First-principles data

* orthorhombic Ba$_{5}$In$_{2}$Sb$_{6}$ (space group Pbam, No. 55): hybrid DFT (HSE06) theoretical lowest direct bandgap 0.45 eV, theoretical band-gap energy (incl. SOC) 0.37 eV, theoretical direct gap E$_{g}$,dir with spin-orbit coupling included 0.37 eV
* orthorhombic Sr$_{2}$MgSe$_{3}$ (space group Pnma, No. 62): r2SCAN+SOC r²SCAN energy gap with spin-orbit interaction 2.62 eV
* TiNiBi (space group Pmma): r2SCAN+rVV10 real dielectric function ε$_{1}$(633 nm) 1.9, imaginary part of the relative permittivity at 633 nm 20
* tetragonal PbScO$_{2}$F (space group P4mm, No. 99): r2SCAN+SOC r²SCAN energy gap with spin-orbit interaction 2.76 eV
* Li4FeN2 (space group P-1): r2SCAN shifted to the HSE06 gap RI at 589 nm (9° from the c axis) 2.42, principal refractive index at 589 nm (10° from b) 2.75, refractive index at 589 nm for light polarized almost perpendicular to the bc plane 3.69
* monoclinic Cu$_{2}$PuCl$_{6}$ (space group P2$_{1}$/c, No. 14): r2SCAN+U+rVV10 ΔE$_{f}$ -1.47 eV atom⁻¹
* cubic BaCa$_{3}$Au (space group Pm-3m, No. 221): DFT (r2SCAN) ΔE$_{f}$ -0.38 eV atom⁻¹
* rhombohedral Ba$_{2}$NiTeO$_{6}$ (space group R-3m, No. 166): r2SCAN+U CBM effective mass 7.90 m0
* Ca4In2N (space group I41/amd): DFT (r2SCAN) (remark: metallic, and in good metals electrons carry most of the heat) electronic thermal conductivity κ$_{e}$ at 300 K estimated using the Wiedemann-Franz law 18 W/m-K, ratio of bulk modulus to shear modulus 1.31, longitudinal speed of sound 5.00 km/s, shear sound velocity 3.07 km/s, average sound velocity 3.39 km/s, Debye temperature 346 K, minimum lattice thermal conductivity 0.73 W/m-K
* NaBa2AgH6 (space group Fm-3m): DFT (r2SCAN) DOS effective mass m$_{d}$* of the conduction band 1.2 m0, effective DOS N$_{c}$ (T = 300 K) 3.1e+19 cm⁻³, gap to the next-higher conduction band 0.07 eV, m$_{h}$* 0.39 m0, m*$_{DOS}$,h 0.78 m0, effective density of states at the valence band edge at 300 K 1.7e+19 cm⁻³
* rhombohedral hafnium selenite (Hf(SeO$_{3}$)$_{2}$) (space group R3, No. 146): r2SCAN+rVV10 band-gap shift per unit pressure -90.7 meV/GPa, theoretical band gap volume deformation potential 2.26 eV, theoretical slope of the minimum direct gap vs. ln(V/V$_{0}$) 0.74 eV, hydrostatic bulk modulus 24.9 GPa
* monoclinic BaMgSbF$_{7}$ (space group P2$_{1}$/c, No. 14): DFT (r2SCAN) ΔE$_{f}$ -3.37 eV atom⁻¹